At the r2SCAN+rVV10 level, a surface Al atom (bonded to 3 N, and to N of the adsorbate; 0.2 Å above the adsorbate-free surface's top heavy atom) beside the adsorbed product of the step SiH3(NiPr2) → SiH3* + NiPr2* on clean AlN(10-10) (surface coverage 1.08 nm⁻²) (remark: the product may have lower forms) shows a distance from Al to its nearest bonded N neighbour of 1.88 Å, a longest Al–N bond of 1.96 Å and a bond length between surface Al and adsorbate N of 1.91 Å.